compound  space group  system  method  result
SrCaMgTeO6  Cm  -  optPBE-vdW  volume 12.5 Å³ per atom
BaPb3Se4  Cmmm  -  DFT-PBEsol  shear modulus (Hill average) 25.33 GPa; Young's modulus (Hill average) 64.96 GPa; Poisson's ratio (Hill average) 0.282; longitudinal speed of sound in a polycrystal 3.354 km/s; transverse speed of sound in a polycrystal 1.848 km/s
HgCu4  I4/m  -  WC  density of states within about 0.2 eV of the Fermi level 0.274 states/eV per atom
RbCeS2  R-3m  +1.2% uniaxial strain along [1-100]  DFT-r2SCAN  lowest optical phonon at the zone centre (negative if imaginary) 69.23 cm⁻¹
LaZrGe  P4/nmm  -  r2SCAN+SOC  volume 25.8 Å³ per atom
CoCN2  P63/mmc  -  WC  formation energy 0.08 eV per atom
Ba2RuTaO6  Fm-3m  -  DFT (LDA)  magnetic moment 0.09 μB per atom
Y3CuSnS7  P63  under biaxial strain of +3% in the (0001) plane, other dimensions fixed  DFT-HSE06  calculated smallest direct gap 2.648 eV